DFT results

scalar-relativistic PBE0 predicts that an isolated pair of neutral Kr and Cd atoms (lowest electronic state found, relative to the separate atoms) (remark: not checked against measurements) has a pair potential V(r) at r = 3.5 Å of 0.057 eV.
scalar-relativistic ωB97M-V predicts that an isolated system of one neutral beryllium atom and one neutral chlorine atom (lowest electronic state found, relative to the separate atoms) (remark: not checked against measurements) has a pair potential V(r) at r = 0.7 Å of 84.31 eV, a pair potential V(r) at r = 0.8 Å of 56.39 eV, a pair potential V(r) at r = 0.9 Å of 36.59 eV, a pair potential V(r) at r = 1 Å of 22.26 eV, a pair potential V(r) at r = 1.1 Å of 12.35 eV and a pair potential V(r) at r = 1.2 Å of 5.774 eV.
scalar-relativistic ωB97M-V predicts that an isolated system of one neutral hydrogen atom and one neutral strontium atom (lowest electronic state found, relative to the separate atoms) (remark: not checked against measurements) has a pair potential V(r) at r = 0.05 Å of 7320.8 eV, a pair potential V(r) at r = 0.07 Å of 4588.6 eV, a pair potential V(r) at r = 0.1 Å of 2695.7 eV, a pair potential V(r) at r = 0.125 Å of 1879.5 eV, a pair potential V(r) at r = 0.15 Å of 1367.7 eV and a pair potential V(r) at r = 0.2 Å of 790.5 eV.
scalar-relativistic PBE0 gives an isolated pair of neutral Zn and Br atoms (lowest electronic state found, relative to the separate atoms) (remark: not checked against measurements) a pair potential V(r) at r = 1.2 Å of 43.63 eV, a pair potential V(r) at r = 1.3 Å of 27.62 eV, a pair potential V(r) at r = 1.4 Å of 17.12 eV, a pair potential V(r) at r = 1.5 Å of 10.18 eV, a pair potential V(r) at r = 1.6 Å of 5.593 eV and a pair potential V(r) at r = 1.8 Å of 0.665 eV.
scalar-relativistic ωB97M-V gives an isolated pair of neutral Zr and Te atoms (lowest electronic state found, relative to the separate atoms) (remark: not checked against measurements) a pair potential V(r) at r = 2.4 Å of -3.584 eV.
scalar-relativistic CCSD(T) gives an isolated system of one neutral niobium atom and one neutral rhodium atom (lowest electronic state found, relative to the separate atoms) (remark: not checked against measurements) a pair potential V(r) at r = 1 Å of 181.9 eV, a pair potential V(r) at r = 1.1 Å of 108.3 eV, a pair potential V(r) at r = 1.2 Å of 64.02 eV, a pair potential V(r) at r = 1.3 Å of 36.52 eV, a pair potential V(r) at r = 1.4 Å of 19.50 eV and a pair potential V(r) at r = 1.5 Å of 9.065 eV.
scalar-relativistic ωB97M-V gives an isolated system of one neutral niobium atom and one neutral bismuth atom (lowest electronic state found, relative to the separate atoms) (remark: not checked against measurements) a pair potential V(r) at r = 0.9 Å of 470.3 eV and a pair potential V(r) at r = 1 Å of 300.2 eV.
scalar-relativistic MP2 gives an isolated system of one neutral cobalt atom and one neutral arsenic atom (lowest electronic state found, relative to the separate atoms) (remark: not checked against measurements) a pair potential V(r) at r = 0.25 Å of 9249.7 eV, a pair potential V(r) at r = 0.8 Å of 273.2 eV, a pair potential V(r) at r = 0.9 Å of 164.0 eV, a pair potential V(r) at r = 1.1 Å of 56.25 eV, a pair potential V(r) at r = 1.2 Å of 32.59 eV and a pair potential V(r) at r = 2 Å of -1.479 eV.
scalar-relativistic CCSD(T) predicts that an isolated pair of neutral Be and Bi atoms (lowest electronic state found, relative to the separate atoms) (remark: not checked against measurements; lacks spin-orbit coupling, which matters here) has a pair potential V(r) at r = 1.4 Å of 11.99 eV, a pair potential V(r) at r = 1.5 Å of 7.907 eV, a pair potential V(r) at r = 1.6 Å of 4.984 eV, a pair potential V(r) at r = 1.8 Å of 1.670 eV, a pair potential V(r) at r = 2 Å of 0.225 eV and a pair potential V(r) at r = 2.2 Å of -0.257 eV.
scalar-relativistic LDA predicts that an isolated neutral He–He atom pair (lowest electronic state found, relative to the separate atoms) (remark: the same calculation in r2SCAN missed its lab check on noble gases' repulsion below 80 eV) has a pair potential V(r) at r = 1.2 Å of 1.573 eV, a pair potential V(r) at r = 1.3 Å of 1.007 eV, a pair potential V(r) at r = 1.4 Å of 0.633 eV, a pair potential V(r) at r = 1.5 Å of 0.390 eV, a pair potential V(r) at r = 1.6 Å of 0.233 eV and a pair potential V(r) at r = 1.8 Å of 0.071 eV.
scalar-relativistic r2SCAN predicts that an isolated system of one neutral vanadium atom and one neutral cesium atom (lowest electronic state found, relative to the separate atoms) (remark: not checked against measurements) has a pair potential V(r) at r = 0.3 Å of 7973.6 eV, a pair potential V(r) at r = 0.35 Å of 5394.8 eV, a pair potential V(r) at r = 0.4 Å of 3806.2 eV, a pair potential V(r) at r = 0.45 Å of 2760.9 eV, a pair potential V(r) at r = 0.5 Å of 2011.3 eV and a pair potential V(r) at r = 0.6 Å of 1095.9 eV.
scalar-relativistic Hartree-Fock predicts that an isolated system of one neutral manganese atom and one neutral arsenic atom (lowest electronic state found, relative to the separate atoms) (remark: not checked against measurements) has a pair potential V(r) at r = 0.6 Å of 735.4 eV, a pair potential V(r) at r = 0.7 Å of 447.7 eV, a pair potential V(r) at r = 0.8 Å of 279.9 eV, a pair potential V(r) at r = 0.9 Å of 176.2 eV, a pair potential V(r) at r = 1 Å of 112.1 eV and a pair potential V(r) at r = 1.1 Å of 71.55 eV.
scalar-relativistic ωB97M-V predicts that an isolated system of one neutral krypton atom and one neutral mercury atom (lowest electronic state found, relative to the separate atoms) (remark: not checked against measurements) has a pair potential V(r) at r = 1.4 Å of 48.71 eV, a pair potential V(r) at r = 1.5 Å of 33.56 eV, a pair potential V(r) at r = 1.6 Å of 23.37 eV, a pair potential V(r) at r = 1.8 Å of 11.71 eV, a pair potential V(r) at r = 2 Å of 6.112 eV and a pair potential V(r) at r = 2.2 Å of 3.286 eV.
scalar-relativistic ωB97M-V gives an isolated system of one neutral potassium atom and one neutral lead atom (lowest electronic state found, relative to the separate atoms) (remark: not checked against measurements; lacks spin-orbit coupling, which matters here) a pair potential V(r) at r = 2.8 Å of -0.855 eV.
scalar-relativistic ωB97M-V predicts that an isolated system of one neutral copper atom and one neutral bismuth atom (lowest electronic state found, relative to the separate atoms) (remark: not checked against measurements) has a pair potential V(r) at r = 0.8 Å of 520.4 eV, a pair potential V(r) at r = 0.9 Å of 322.5 eV and a pair potential V(r) at r = 1 Å of 202.4 eV.
scalar-relativistic Hartree-Fock gives an isolated system of one neutral sodium atom and one neutral indium atom (lowest electronic state found, relative to the separate atoms) (remark: not checked against measurements) a pair potential V(r) at r = 0.2 Å of 9787.5 eV, a pair potential V(r) at r = 0.25 Å of 6017.6 eV, a pair potential V(r) at r = 0.3 Å of 3967.6 eV, a pair potential V(r) at r = 0.35 Å of 2771.2 eV, a pair potential V(r) at r = 0.4 Å of 1989.1 eV and a pair potential V(r) at r = 0.45 Å of 1438.2 eV.